First-principles data

Within r2SCAN on r2SCAN+rVV10 geometries, a surface Cu atom (bonded to 9 Cu, and to O of the adsorbate; 0.1 Å above the adsorbate-free surface's top heavy atom; one of 2 alike) beside intact adsorbed Al(OMe)3 on clean Cu(111) (coverage 1.14 × 10¹⁴ cm⁻²) is found to have a Bader effective charge of copper in the ground state of 0.16 e, a QTAIM charge of Cu in the presence of the core hole, including the hole's charge of 0.67 e and a peak-to-peak variation of the initial-state copper 2p3/2 shift among like atoms of 0.05 eV.

Within r2SCAN, the Cl_O–Zn_Cu complex in cuprite cuprous oxide (charge 0, atom: Cu with 1 O at 1.93 Å, 1 Zn at 2.36 Å, 2 Cu at 2.47 to 2.58 Å and 1 Cl at 2.51 Å, 1.7 Å from the defect) is found to have a ground-state partial charge on copper from Bader analysis of 0.34 e and a shift in the QTAIM atomic charge of Cu from its value in the defect-free crystal of -0.21 e.